Within r2SCAN+rVV10, a short-circuited TiN(111)/Hf0.5Zr0.5O2(001)/TiN(111) capacitor with a polar Pca2_1 film and Ti-terminated electrodes (8 cation planes thick, ordered alloy, rock-salt TiN strained to fit the film, abrupt single-domain model, polarization counted from cubic fluorite, with 1/2 O added for each outermost cation at its top interface, polarized toward the top interface, at the interface that the polarization points away from) (remark: not checked against measurements) is found to have an areal density of contacts from the film's Hf to the electrode's Ti of 12.6 per nm², a shortest length of contacts from the film's Hf to the electrode's Ti of 2.92 Å and a mean length of contacts from the film's Hf to the electrode's Ti of 3.40 Å.